Computed values

Q: What does vdW-DF give for a neutral nitrogen monovacancy (next to 1 Si) in ZnSiN2 (R3m) (28-atom cell) (remark: doubtful)?
A: The net spin moment of the cell is 1 μB.

Task: estimate the PBE+U result for a zinc substitutional on aluminum in In2AlP2As (P3m1) (under +1.5% of biaxial strain in the (0001) plane (on the ordered crystal's own axes), 1 in 4) (remark: doubtful).
Answer: net spin moment of the cell 0.215 μB and largest spin moment on one atom 0.019 μB

Task: estimate the B3LYP result for a neutral aluminum monovacancy in ordered In0.5Al0.5P (P3m1) (36-atom cell) (remark: doubtful).
Answer: net spin moment of the cell 1 μB

Task: estimate the rVV10 result for an aluminum substitutional on germanium in GeS2 (C2/m) (1 in 12) (remark: doubtful: it relaxed to a cell whose proportions differ from the given one's by over 8%).
Answer: net spin moment of the cell 0.834 μB and largest spin moment on one atom 0.081 μB